First-principles data

An In atom (bonded to 6 O; 2.60 Å from the defect) at interstitial H (charge -1; as a hydroxyl; nearest metals In at 2.5 Å, Zn at 2.5 Å, In at 2.6 Å, In at 2.6 Å and Zn at 2.7 Å) in amorphous oxide with a metal composition of In:Ga:Zn = 2:1:1 was studied in LAK on r2SCAN geometries (remark: such values missed their lab check, which had only other elements; a learned potential made the glass; metals trap two of the electrons, and in HSE06 such forms are almost never as stable as charge +1), where its quadrupole coupling C_Q of ¹¹⁵In equals -119 MHz.

Within r²SCAN, an In atom (bonded to 6 O; 3.69 Å from the defect) at interstitial H (charge -1; as H on metal; nearest metals Ga at 1.5 Å, In at 1.9 Å, In at 3.1 Å, Ga at 3.2 Å and Ga at 3.2 Å) in amorphous In-Ga oxide (In:Ga = 1:1) (remark: such values missed their lab check, which had only other elements; a learned potential made the glass; usually not the lowest form at this charge; the sign means little, as η is near 1) is found to have a quadrupole coupling C_Q of ¹¹⁵In of -201 MHz and a field-gradient asymmetry η of 0.91.